DFT results

Compound, Symmetry, Theory, Calculated VBM–CBM gap [eV]
trigonal Tl2PdF6, "P-3m1, no. 164", HSE06, 3.07